crystal; symmetry; functional; net magnetization [μB/atom]
beta-cuprous thiocyanate; R3m, #160; HSE; 0.00
tetragonal Li4YGe2; P42/mnm, #136; r²SCAN; 0.00
tetragonal Hf2Pd9Hg; P4/mmm, #123; r²SCAN; 0.00
orthorhombic Y2Ir2Zn; Immm, #71; r²SCAN; 0.00
cryolite-type sodium hexafluorogallate; -; r²SCAN; 0.00
monoclinic RhGeAs; P21/c, #14; r2SCAN+rVV10; 0.00
rock-salt BaS; Fm-3m; HSE; 0.00
monoclinic La4ZrN5; C2/m, #12; r²SCAN; 0.00
tetragonal La5ZnI4; I4/m, #87; r2SCAN+rVV10; 0.00
tetragonal Ba3InSe4Cl; I4/mcm, #140; HSE; 0.00
cubic Nb3Co2Si; Fd-3m, #227; r²SCAN; 0.40
monoclinic RbBiO2; C2/c, #15; r²SCAN; 0.00
Rh2O3(II)-type aluminum(III) oxide; -; r2SCAN+rVV10; 0.00
monoclinic Fe3NiP4; Pm, #6; r²SCAN; 0.20
orthorhombic CaAu2; Imma, #74; r2SCAN+rVV10; 0.00
orthorhombic Hf4GaC2; Cmcm, #63; r²SCAN; 0.00